r2SCAN+U run on F6FeMn in C2/c, No. 15 finished: stabilisation of the most favourable collinear or non-collinear magnetic structure with respect to FM = 52 meV per magnetic atom
r2SCAN+U run on Fe2O5P in I4_1md, No. 109 finished: stabilisation of the most favourable collinear or non-collinear magnetic structure with respect to FM = 53 meV per magnetic atom
r2SCAN+rVV10 run on In2NiTe4 in R-3m, No. 166 finished: stabilisation of the most favourable collinear or non-collinear magnetic structure with respect to FM = 99 meV per magnetic atom